Simulation summary

Calculations on tetragonal copper cadmium germanium selenide with r2SCAN meta-GGA yield a unit-cell parameter a of 5.774 angstrom and a c-axis length of 11.08 angstrom. In the lab, it shows a = 5.749, c = 11.056 Å (stannite, 300 K).